Simulation summary

compound & system & method & remark & result \\
\hline
amorphous In-Ga-O with In:Ga = 1:1 & O atom (bonded to 1 In and 2 Ga; 3.00 Å from the defect) at an O vacancy holding one H (charge +1; as H on metal; the missing O was bonded to 1 In and 2 Ga; nearest metals Ga at 1.8 Å, Ga at 2.2 Å, In at 2.5 Å, Ga at 2.8 Å and In at 3.6 Å) & LAK on r²SCAN geometries & such values missed their lab check; a learned potential made the glass & ¹⁷O quadrupolar coupling constant C_Q 4.87 MHz \\
amorphous InGaZnO_x (In/Ga/Zn molar ratio 1/2/1) & O atom (bonded to 1 In, 2 Ga and 1 Zn; 2.80 Å from the defect) at interstitial H (charge -1; as H on metal; nearest metals Ga at 1.6 Å, Zn at 2.1 Å, Ga at 2.7 Å, Ga at 3.1 Å and Ga at 3.2 Å) & DFT (r2SCAN) & such values missed their lab check; a learned potential made the glass; usually not the lowest form at this charge; includes a lasting rearrangement of the glass & ¹⁷O quadrupolar coupling constant C_Q -2.58 MHz; EFG asymmetry parameter η 0.64 \\
amorphous In-Zn-O with In:Zn = 2:1 & O atom (bonded to 4 In at 2.17 to 2.23 Å), pristine structure from quench run 1 & r²SCAN with semicore states & such values missed their lab check; a learned potential made the glass & ¹⁷O quadrupolar coupling constant C_Q -1.90 MHz \\
InGaZnO4 in the amorphous state & O atom (bonded to 1 In, 1 Ga and 2 Zn; 2.97 Å from the defect) at an O vacancy (charge 0; the missing O was bonded to 3 In and 1 Zn; nearest metals Zn at 1.6 Å, In at 2.0 Å, In at 2.3 Å, In at 2.5 Å and Zn at 3.0 Å) & DFT (r2SCAN) & such values missed their lab check; a learned potential made the glass & ¹⁷O quadrupolar coupling constant C_Q 3.95 MHz; EFG asymmetry parameter η 0.41 \\
amorphous Ga-Zn-O with Ga:Zn = 1:2 & O atom (bonded to 1 Ga and 3 Zn; 3.55 Å from the defect) at interstitial H (charge -1; as a hydroxyl; nearest metals Ga at 2.3 Å, Ga at 2.5 Å, Ga at 2.6 Å, Zn at 3.1 Å and Zn at 3.1 Å) & HSE06 on r²SCAN geometries & such values missed their lab check; a learned potential made the glass; metals trap two of the electrons, and in HSE06 such forms are almost never as stable as charge +1 & ¹⁷O quadrupolar coupling constant C_Q -3.16 MHz \\
amorphous InGaZnO_x (In/Ga/Zn molar ratio 1/3/2) & O atom (bonded to 2 Ga and 1 Zn at 1.81 to 1.97 Å), pristine structure from quench run 7 & LAK on r²SCAN geometries & such values missed their lab check; a learned potential made the glass & ¹⁷O quadrupolar coupling constant C_Q 5.32 MHz \\
amorphous InGaZnO_x (In/Ga/Zn molar ratio 2/1/1) & O atom (bonded to 1 In, 1 Ga and 1 Zn; 3.54 Å from the defect) at interstitial H (charge +1; as a hydroxyl; nearest metals Zn at 2.4 Å, Ga at 2.5 Å, In at 2.6 Å, In at 2.7 Å and In at 2.7 Å) & LAK on r²SCAN geometries & such values missed their lab check; a learned potential made the glass & ¹⁷O quadrupolar coupling constant C_Q 6.09 MHz \\
amorphous In-Ga-O with In:Ga = 1:5 & O atom (bonded to 3 Ga at 1.83 to 2.05 Å), pristine structure from quench run 2 & r²SCAN with semicore states & such values missed their lab check; a learned potential made the glass & ¹⁷O quadrupolar coupling constant C_Q 5.68 MHz \\
amorphous InGaZnO_x (In/Ga/Zn molar ratio 1/4/1) & O atom (bonded to 3 Ga; 1.55 Å from the defect) at interstitial H (charge +1; as a hydroxyl; nearest metals In at 2.4 Å, Ga at 2.5 Å, Ga at 2.6 Å, Ga at 2.8 Å and Ga at 3.0 Å) & HSE06 on r²SCAN geometries & such values missed their lab check; a learned potential made the glass & ¹⁷O quadrupolar coupling constant C_Q -3.63 MHz \\
amorphous InGaZnO_x (In/Ga/Zn molar ratio 3/1/2) & O atom (bonded to 1 In, 1 Ga and 1 Zn; 3.82 Å from the defect) at an O vacancy (charge +2; the missing O was bonded to 3 In and 1 Ga; nearest metals Ga at 2.2 Å, In at 2.3 Å, In at 2.4 Å, In at 2.5 Å and Zn at 3.2 Å) & HSE06 on r²SCAN geometries & such values missed their lab check; a learned potential made the glass & ¹⁷O quadrupolar coupling constant C_Q 4.24 MHz \\
amorphous In-Ga-Zn oxide (In:Ga:Zn = 1:1:2) & O atom (bonded to 1 In, 1 Ga and 1 Zn; 1.85 Å from the defect) at interstitial H (charge -1; as a hydroxyl; nearest metals Ga at 2.4 Å, In at 2.7 Å, In at 2.8 Å, Zn at 3.0 Å and In at 3.0 Å) & LAK on r²SCAN geometries & such values missed their lab check; a learned potential made the glass; it may ionize in a larger cell; metals trap two of the electrons, and in HSE06 such forms are almost never as stable as charge +1; includes a lasting rearrangement of the glass & ¹⁷O quadrupolar coupling constant C_Q 3.56 MHz \\
amorphous In-Ga oxide (In:Ga = 3:1) & O atom (bonded to 3 In at 2.02 to 2.07 Å), defect-free, quenched sample 4 & HSE06 on r²SCAN geometries & such values missed their lab check; a learned potential made the glass & ¹⁷O quadrupolar coupling constant C_Q 6.22 MHz \\
amorphous In-Zn oxide (In:Zn = 1:3) & O atom (bonded to 3 In and 1 Zn at 2.16 to 2.28 Å), defect-free, quenched sample 4 & DFT (r2SCAN) & such values missed their lab check; a learned potential made the glass & ¹⁷O quadrupolar coupling constant C_Q -2.41 MHz; EFG asymmetry parameter η 0.11 \\
amorphous In-Ga-Zn oxide (In:Ga:Zn = 1:1:4) & O atom (bonded to 1 Ga and 3 Zn; 3.62 Å from the defect) at interstitial H (charge +1; as a hydroxyl; nearest metals Zn at 2.3 Å, Zn at 2.4 Å, Zn at 2.4 Å, In at 2.5 Å and Zn at 2.6 Å) & LAK on r²SCAN geometries & such values missed their lab check; a learned potential made the glass; includes a lasting rearrangement of the glass & ¹⁷O quadrupolar coupling constant C_Q -1.58 MHz \\
amorphous In-Ga oxide (In:Ga = 2:1) & O atom (bonded to 2 In and 1 Ga; 3.91 Å from the defect) at interstitial H (charge -1; as a hydroxyl; nearest metals In at 2.4 Å, In at 2.5 Å, In at 2.6 Å, Ga at 2.8 Å and In at 3.1 Å) & LAK on r²SCAN geometries & such values missed their lab check; a learned potential made the glass; the structure isn't a minimum in HSE06; it may ionize in a larger cell; metals trap two of the electrons, and in HSE06 such forms are almost never as stable as charge +1 & ¹⁷O quadrupolar coupling constant C_Q 4.56 MHz \\
amorphous In-Ga-Zn oxide (In:Ga:Zn = 5:1:3) & O atom (of a hydroxyl; neighbours Zn at 1.91 Å (which has 4 O), Zn at 1.97 Å (4 O), Zn at 2.12 Å (5 O); H at 1.007 Å; 1.01 Å from the defect) at interstitial H (charge -1; as a hydroxyl; nearest metals Zn at 2.5 Å, Zn at 2.6 Å, Zn at 2.6 Å, In at 2.9 Å and In at 2.9 Å) & LAK on r²SCAN geometries & such values missed their lab check; a learned potential made the glass; metals trap two of the electrons, and in HSE06 such forms are almost never as stable as charge +1; includes a lasting rearrangement of the glass & ¹⁷O quadrupolar coupling constant C_Q -4.39 MHz; EFG asymmetry parameter η 0.39 \\
amorphous InGaZnO_x (In/Ga/Zn molar ratio 10/1/1) & O atom (bonded to 3 In and 1 Zn; 3.32 Å from the defect) at an O vacancy (charge 0; the missing O was bonded to 2 In and 1 Ga; nearest metals Ga at 1.8 Å, In at 2.1 Å, In at 2.6 Å, In at 3.1 Å and In at 3.2 Å) & HSE06 on r²SCAN geometries & such values missed their lab check; a learned potential made the glass; it may ionize in a larger cell & ¹⁷O quadrupolar coupling constant C_Q 1.68 MHz \\
amorphous InGaZnO_x (In/Ga/Zn molar ratio 4/2/3) & O atom (of a hydroxyl; neighbours In at 2.26 Å (which has 5 O), In at 2.27 Å (6 O), In at 2.31 Å (4 O); H at 0.997 Å; 1.0 Å from the defect) at an O vacancy holding two H (charge +2; as one H on metal and a hydroxyl; the missing O was bonded to 3 In; nearest metals In at 2.0 Å, In at 2.2 Å, In at 2.2 Å, Ga at 3.0 Å and Zn at 3.1 Å) & LAK on r²SCAN geometries & such values missed their lab check; a learned potential made the glass & ¹⁷O quadrupolar coupling constant C_Q -4.47 MHz; EFG asymmetry parameter η 0.39 \\
Ga2O3 in the amorphous state & O atom (bonded to 3 Ga; 3.06 Å from the defect) at an O vacancy holding two H (charge 0; as two H on metals; the missing O was bonded to 4 Ga; nearest metals Ga at 1.8 Å, Ga at 2.1 Å, Ga at 2.2 Å, Ga at 2.3 Å and Ga at 3.2 Å) & DFT (r2SCAN) & such values missed their lab check; a learned potential made the glass & ¹⁷O quadrupolar coupling constant C_Q 5.15 MHz; EFG asymmetry parameter η 0.22 \\
amorphous InGaZnO_x (In/Ga/Zn molar ratio 2/2/1) & O atom (bonded to 1 In, 1 Ga and 1 Zn; to 2 In and 1 Ga without the defect; 3.59 Å from the defect) at interstitial H (charge -1; as a hydroxyl; nearest metals Ga at 2.4 Å, In at 2.6 Å, In at 2.6 Å, In at 2.6 Å and In at 2.9 Å) & LAK on r²SCAN geometries & such values missed their lab check; a learned potential made the glass; it may ionize in a larger cell; metals trap two of the electrons, and in HSE06 such forms are almost never as stable as charge +1 & ¹⁷O quadrupolar coupling constant C_Q 4.56 MHz \\
amorphous In-Zn-O with In:Zn = 1:1 & O atom (bonded to 4 In; 2.90 Å from the defect) at interstitial H (charge -1; as H on metal; nearest metals Zn at 1.7 Å, In at 1.9 Å, Zn at 2.5 Å, Zn at 3.2 Å and In at 3.3 Å) & LAK on r²SCAN geometries & such values missed their lab check; a learned potential made the glass; usually not the lowest form at this charge & ¹⁷O quadrupolar coupling constant C_Q 1.95 MHz \\